Calculated properties

| Formula | Space group | Method | Remark | Maximum zone-center phonon frequency (no LO-TO splitting) [1/cm] |
|---|---|---|---|---|
| AuCaBi | F-43m, no. 216 | rev-vdW-DF2 | without LO-TO splitting | 174 |